Computed values

We ran MGGAC on cubic CaI6K2Pb in Fm-3m and found that its theoretical direct gap Eg,dir is 4.009 eV.

When tetragonal As2Hf2PdRu in I-42d is calculated with HSE03, the theoretical direct gap Eg,dir is 0.765 eV.

We ran GW (G0W0@HSE06) on tetragonal MgSSe4Zn4 in I-4m2 (on the lattice of CdZn4SSe4) and found that its theoretical direct gap Eg,dir is 3.072 eV.

When trigonal CrInO4 in P-3m1 (on the lattice of MoInO4) is calculated with DD-r2SCANH, the theoretical direct gap Eg,dir is 4.838 eV.